First-principles data

According to rev-vdW-DF2, MoO(C2H5)Cl3(ads) on Mo(110) (remark: some starts fell apart, so it may be short-lived) has a sum of net atomic Bader charges over the adsorbate of -1.93 e, an adsorption-induced work function change at a coverage of one adsorbate per 1.12 nm² of -0.34 eV and a highest harmonic vibrational frequency of the adsorbate of 3008 cm⁻¹.
At the rev-vdW-DF2 level, CH3NHC(ads) on Ir(111) shows a sum of net atomic Bader charges over the adsorbate of -0.08 e, an adsorption-induced work function change at a coverage of one adsorbate per 1.03 nm² of -1.04 eV and a highest harmonic vibrational frequency of the adsorbate of 3455 cm⁻¹.
At the rev-vdW-DF2 level, RuF(ads) on Ru(0001) shows a sum of net atomic Bader charges over the adsorbate of -0.16 e, an adsorption-induced work function change at a coverage of one adsorbate per 1.02 nm² of 0.55 eV and a highest harmonic vibrational frequency of the adsorbate of 618 cm⁻¹.
At the r2SCAN+rVV10 level, N2 on hydroxylated monoclinic ZrO2(-111) with 4.5 bridging OH per nm² (associative (non-dissociative) adsorption at 0.75 nm⁻²) shows an adsorbate charge state from Bader charge analysis (net charge, electron gain negative) of -0.01 e and a VL shift upon adsorption of -0.07 eV.
At the r2SCAN+rVV10 level, Si2H6/α-cristobalite SiO2(101) with 4.9 Si–CH3 nm⁻² (associative (non-dissociative) adsorption at 0.61 nm⁻²) (remark: some Bader basins are ill defined) shows an adsorbate charge state from Bader charge analysis (net charge, electron gain negative) of 0.02 e.
According to rev-vdW-DF2, Ir(C2H4) on the Si-terminated IrSi(011) surface (axes b < a < c) has a sum of net atomic Bader charges over the adsorbate of -0.54 e, an adsorption-induced work function change at a coverage of one adsorbate per 1.57 nm² of -0.25 eV and a highest harmonic vibrational frequency of the adsorbate of 3102 cm⁻¹.
According to r2SCAN+rVV10, hexafluorobutadiene adsorbed on amorphous InGaZnO4 with 6.9 OH per nm² (associative (non-dissociative) adsorption at 0.86 nm⁻²) (remark: electrons probably enter the slab's conduction band, so it's sensitive to the cell and method; a lower structure may have been missed; one small patch, and a learned potential made the glass; the surface is metastable, as it has a lower form; a bond of the surface opens) has an adsorbate charge state from Bader charge analysis (net charge, electron gain negative) of 0.98 e and a VL shift upon adsorption of 0.38 eV.
According to r2SCAN+rVV10, aniline adsorbed on bare C54-TiSi2(001) (coverage 0.64 per nm², intact) (remark: the thin slab distorts; the surface is metastable, as it has a lower form; a bond of the surface opens) has an adsorbate charge state from Bader charge analysis (net charge, electron gain negative) of -0.04 e and a work function change upon adsorption of -0.48 eV.
At the r2SCAN+rVV10 level, GaCl3 on hydroxylated wz-ZnO(10-10) (3.0 terminal OH, 3.0 bridging OH, 3.0 H2O per nm²) (associative (non-dissociative) adsorption at 0.75 nm⁻²) (remark: a bond of the surface opens) shows an adsorbate charge state from Bader charge analysis (net charge, electron gain negative) of -0.14 e and a VL shift upon adsorption of 1.15 eV.
According to r2SCAN+rVV10, N2H4 on fluorinated monoclinic HfO2(-111) with 18.3 F/nm² (associative (non-dissociative) adsorption at 0.76 nm⁻²) (remark: the surface is metastable, as it has a lower form; a bond of the surface opens) has an adsorbate charge state from Bader charge analysis (net charge, electron gain negative) of 0.19 e and a VL shift upon adsorption of -0.99 eV.
At the r2SCAN+rVV10 level, HF on NH-covered TiN(111) (θ = 1 ML NH, next-layer N sites) (associative (non-dissociative) adsorption at 1.08 nm⁻²) (remark: an idealized termination) shows an adsorbate charge state from Bader charge analysis (net charge, electron gain negative) of -0.07 e and a work function change upon adsorption of 0.76 eV.
According to r2SCAN+rVV10, EtSH adsorbed on a free monolayer of WS2 (coverage 0.72 per nm², intact) has an adsorbate charge state from Bader charge analysis (net charge, electron gain negative) of 0.01 e and a VL shift upon adsorption of 0.07 eV.
According to r2SCAN+rVV10, MeCHO adsorbed on bare Cu(111) (associative (non-dissociative) adsorption at 1.14 nm⁻²) has an adsorbate charge state from Bader charge analysis (net charge, electron gain negative) of 0.00 e and a work function change upon adsorption of -1.37 eV.
According to r2SCAN+rVV10, atomic O adsorbed on bare β-Si3N4(0001) (θ = 0.67 nm⁻²) (remark: the surface is metastable, as it has a lower form; a bond of the surface opens) has an adsorbate charge state from Bader charge analysis (net charge, electron gain negative) of -1.67 e, a VL shift upon adsorption of -0.06 eV and an absolute net spin population of the adsorbate from Hirshfeld analysis of 0.00 μ_B.
According to r2SCAN+rVV10, 3-hexyne adsorbed on bare W(110) (associative (non-dissociative) adsorption at 0.88 nm⁻²) has an adsorbate charge state from Bader charge analysis (net charge, electron gain negative) of -1.23 e and a work function change upon adsorption of -0.91 eV.
According to r2SCAN+rVV10, HfCp(NMe2)3 adsorbed on bare θ-TaN(0001), ending in Ta (associative (non-dissociative) adsorption at 1.12 nm⁻²) (remark: the surface is metastable, as it has a lower form) has an adsorbate charge state from Bader charge analysis (net charge, electron gain negative) of -0.81 e and a work function change upon adsorption of -2.11 eV.
At the rev-vdW-DF2 level, CH3CCH2(ads) on NiSi(111) with Ni/Si termination shows a sum of net atomic Bader charges over the adsorbate of -1.74 e, an adsorption-induced work function change at a coverage of one adsorbate per 1.16 nm² of -0.35 eV and a highest harmonic vibrational frequency of the adsorbate of 2982 cm⁻¹.
According to rev-vdW-DF2, TiCp adsorbed on Al-terminated Al3Ti(110) has a sum of net atomic Bader charges over the adsorbate of 0.56 e, an adsorption-induced work function change at a coverage of one adsorbate per 1.4 nm² of -0.21 eV and a highest harmonic vibrational frequency of the adsorbate of 3154 cm⁻¹.
At the rev-vdW-DF2 level, surface-bound CH2C(C)N on aluminum-terminated Al3Ta(110) shows a sum of net atomic Bader charges over the adsorbate of -3.27 e, an adsorption-induced work function change at a coverage of one adsorbate per 1.4 nm² of 0.15 eV and a highest harmonic vibrational frequency of the adsorbate of 3150 cm⁻¹.
According to r2SCAN+rVV10, ReO3Me adsorbed on hydroxylated α-Al2O3(0001), with 15.3 bridging OH per nm² (associative (non-dissociative) adsorption at 0.73 nm⁻²) has an adsorbate charge state from Bader charge analysis (net charge, electron gain negative) of -0.10 e and a VL shift upon adsorption of -0.02 eV.
According to rev-vdW-DF2, Mo/N-terminated β-Mo2N(001) with adsorbed C2H5 has a sum of net atomic Bader charges over the adsorbate of -0.40 e, an adsorption-induced work function change at a coverage of one adsorbate per 1.08 nm² of -0.15 eV and a highest harmonic vibrational frequency of the adsorbate of 2959 cm⁻¹.
According to r2SCAN+rVV10, AlCl3 adsorbed on bare rutile TiO2(110) (coverage 0.87 per nm², intact) has an adsorbate charge state from Bader charge analysis (net charge, electron gain negative) of 0.33 e and a VL shift upon adsorption of 0.99 eV.
According to rev-vdW-DF2, CH3O on CH2CHCH2/Rh(111) at a precoverage of 3.0 CH2CHCH2/nm² (surface cell area 1.01 nm²) has a sum of net atomic Bader charges over the adsorbate of -0.46 e, an adsorption-induced work function change of -0.18 eV and a highest harmonic vibrational frequency of the adsorbate of 2981 cm⁻¹.
According to r2SCAN+rVV10, SiF4 adsorbed on bare Ni(111) (coverage 1.20 per nm², intact) has an adsorbate charge state from Bader charge analysis (net charge, electron gain negative) of -0.07 e, a work function change upon adsorption of -0.16 eV and an absolute net spin population of the adsorbate from Hirshfeld analysis of 0.00 μ_B.